formula  space group  case  method  formation energy with the Fermi level at midgap [eV]
Cu2SiSe3  Cc  Cu vacancy, site 4a at 0 0.09 0, in the growth that favours it most  r²SCAN with HSE06 band edges  -0.01